When FeNiMgLaO6 in Pc is calculated with HSE06, the calculated band gap is 0.42 eV.